{"compound": "tetragonal MgCoZn2", "space_group": "I4/mmm", "method": "r²SCAN", "ω_p [eV]": 4.92, "rms band velocity at the Fermi level [×10⁵ m/s]": 7.12, "product of resistivity and mean free path [×10⁻¹⁶ Ω m²]": 19.2, "lowest free-carrier plasma energy [eV]": 3.74, "maximum plasma frequency [eV]": 5.41, "figure of merit ρλ along the optimal transport axis [×10⁻¹⁶ Ω m²]": 17.1}
{"compound": "rhombohedral Ba12PtAu6", "space_group": "R-3", "method": "r²SCAN", "ω_p [eV]": 1.54, "rms band velocity at the Fermi level [×10⁵ m/s]": 2.29, "product of resistivity and mean free path [×10⁻¹⁶ Ω m²]": 50.8, "lowest free-carrier plasma energy [eV]": 1.42, "maximum plasma frequency [eV]": 1.75, "figure of merit ρλ along the optimal transport axis [×10⁻¹⁶ Ω m²]": 42.1}
{"compound": "HgInCl", "space_group": "I4/mmm", "method": "r²SCAN+rVV10", "ω_p [eV]": 2.41, "rms band velocity at the Fermi level [×10⁵ m/s]": 9.52, "product of resistivity and mean free path [×10⁻¹⁶ Ω m²]": 86.3, "lowest free-carrier plasma energy [eV]": 0.91, "maximum plasma frequency [eV]": 2.88, "figure of merit ρλ along the optimal transport axis [×10⁻¹⁶ Ω m²]": 62.6}
{"compound": "monoclinic Mg2Pd3Au4", "space_group": "C2/m", "method": "r²SCAN", "ω_p [eV]": 6.02, "rms band velocity at the Fermi level [×10⁵ m/s]": 8.64, "product of resistivity and mean free path [×10⁻¹⁶ Ω m²]": 12.2, "lowest free-carrier plasma energy [eV]": 5.63, "maximum plasma frequency [eV]": 6.30, "figure of merit ρλ along the optimal transport axis [×10⁻¹⁶ Ω m²]": 11.2}